GAM predicts that Pt incorporated on the Ge sublattice (PtGe) (site 2 of 3) in IrGe4 (P3_121, No. 152) (1/24 substitution) has a mean density of states in a window of roughly ±0.4 eV centred on E_F of 0.272 states/eV per atom.

GGA-PBEsol predicts that K2BaTa3O9 (P-3m1, No. 164) has a mean density of states in a window of roughly ±0.4 eV centred on E_F of 0.144 states/eV per atom.

r2SCAN-L gives TiNbMo2 (P4/mmm, No. 123) a mean density of states in a window of roughly ±0.4 eV centred on E_F of 1.204 states/eV per atom.

SOGGA predicts that S incorporated on the N sublattice (SN) (site 1 of 3) in Zr7C2N5 (P-1, No. 2) (1/10 substitution) has a mean density of states in a window of roughly ±0.4 eV centred on E_F of 0.306 states/eV per atom.

MS1 predicts that a neutral Pt interstitial in Pt7PdGe2Si6 (Pm) (32-atom cell) has a mean density of states in a window of roughly ±0.4 eV centred on E_F of 0.249 states/eV per atom.

SG4 gives As incorporated on the N sublattice (As_N) (next to 3 Mo and 3 V) in V3Mo5N8 (P-3m1, No. 164) (1/16 substitution) a mean density of states in a window of roughly ±0.4 eV centred on E_F of 0.481 states/eV per atom.

HSE predicts that MnFe5Ni6 (P4/mmm, No. 123) has a mean density of states in a window of roughly ±0.4 eV centred on E_F of 0.429 states/eV per atom, a spin polarization ratio near the Fermi energy of -52.60 % and a maximum local spin moment of 3.760 μ_B.

r²SCAN predicts that Pd9PtAl4 (P1, No. 1) (short dopant–dopant distance) has a mean density of states in a window of roughly ±0.4 eV centred on E_F of 0.339 states/eV per atom.

GGA-PBEsol gives C incorporated on the N sublattice (CN) (site 3 of 4) in Zr3Ti5N8 (R-3m, No. 166) (12.5% C doping) a mean density of states in a window of roughly ±0.4 eV centred on E_F of 0.358 states/eV per atom.

GGA-PBEsol gives Zr8In4AlGa3 (I4/mmm) a mean density of states in a window of roughly ±0.4 eV centred on E_F of 0.614 states/eV per atom and a ΔE_mix vs. P4/mmm Zr2InAl and P4/mmm Zr2InGa of 1.784 meV atom⁻¹.

HSE predicts that a neutral native P interstitial (P_i) in La2PAs (P4/mmm, No. 123) (supercell of 32 atoms) has a mean density of states in a window of roughly ±0.4 eV centred on E_F of 0.129 states/eV per atom.

r2SCAN+rVV10+SOC gives MgLa2Zn3In4 (C222, No. 21) a mean density of states in a window of roughly ±0.4 eV centred on E_F of 0.326 states/eV per atom.

GGA-PBEsol predicts that SrIr2SnSb (P4/nmm, No. 129) has a mean density of states in a window of roughly ±0.4 eV centred on E_F of 0.574 states/eV per atom, a shear modulus (VRH average) of 38.84 GPa, a Hill Young's modulus E_H of 105.4 GPa, a C11 of 153.5 GPa, a C12 of 94.30 GPa and a C13 of 105.5 GPa.

SCAN gives the neutral H interstitial (H_i) in AlB2-type NbB2 (supercell of 24 atoms) a mean density of states in a window of roughly ±0.4 eV centred on E_F of 0.311 states/eV per atom.

HSE predicts that Ba2AuCu (Pmc2_1, No. 26) has a mean density of states in a window of roughly ±0.4 eV centred on E_F of 0.551 states/eV per atom.

HSE06+D3(BJ) gives Te incorporated on the Se sublattice (TeSe) (3-fold site) in Sb8Se3 (C2/m, No. 12) (1/9 substitution) a mean density of states in a window of roughly ±0.4 eV centred on E_F of 0.121 states/eV per atom.

HSE gives HfTaVSi6 (P2, No. 3) a mean density of states in a window of roughly ±0.4 eV centred on E_F of 0.219 states/eV per atom.

rev-vdW-DF2 gives B3N2As (P3m1) a mean density of states in a window of roughly ±0.4 eV centred on E_F of 0.083 states/eV per atom.

GGA-PBEsol predicts that Ru incorporated on the Co sublattice (RuCo) (next to 8 Co) in Fe3Co5 (R-3m, No. 166) (1/20 substitution) has a mean density of states in a window of roughly ±0.4 eV centred on E_F of 0.981 states/eV per atom, a spin polarization ratio near the Fermi energy of -61.26 %, a total spin magnetic moment of the cell of 66.11 μ_B and a maximum local spin moment of 2.750 μ_B.

GGA-PBEsol predicts that neutral antisite Mo on the Pd sublattice (MoPd) in Ti2MoPd (Fm-3m, No. 225) (supercell of 32 atoms) has a mean density of states in a window of roughly ±0.4 eV centred on E_F of 0.711 states/eV per atom.

BEEF-vdW gives Ga substituting for Co in Fe2Co (P-3m1) (1 in 9) a mean density of states in a window of roughly ±0.4 eV centred on E_F of 0.711 states/eV per atom, a spin polarization ratio near the Fermi energy of -37.26 %, a total spin magnetic moment of the cell of 58.31 μ_B and a maximum local spin moment of 2.540 μ_B.

HSE gives the neutral N vacancy (VN) (next to 4 Ti and 2 Zr) in CrTi2ZrN4 (P4/mmm, No. 123) (supercell of 32 atoms) a mean density of states in a window of roughly ±0.4 eV centred on E_F of 0.284 states/eV per atom, a spin polarization ratio near the Fermi energy of 10.63 % and a maximum local spin moment of 2.920 μ_B.

vdW-DF-C09 gives Al2PAs (P-6m2, No. 187) a mean density of states in a window of roughly ±0.4 eV centred on E_F of 0.208 states/eV per atom.

r²SCAN gives NbMo3Cu2Al6 (P3m1) a mean density of states in a window of roughly ±0.4 eV centred on E_F of 0.413 states/eV per atom and a ΔE_mix vs. P63/mmc Nb2CuAl3 and P63/mmc Mo2CuAl3 of -7.330 meV atom⁻¹.